Crystal	Space group	System	Theory	Remark	Sc 2p core-level shift with respect to Sc_Ga in the 0 charge state [eV]
wurtzite GaN	P63mc	Sc on Ga's site next to Sc on Ga's site, charge 0, atom: Sc with 4 N at 2.05 to 2.07 Å, part of the defect	PBEsol ΔSCF on r2SCAN geometries	such values missed their lab check, which had only other elements	-0.04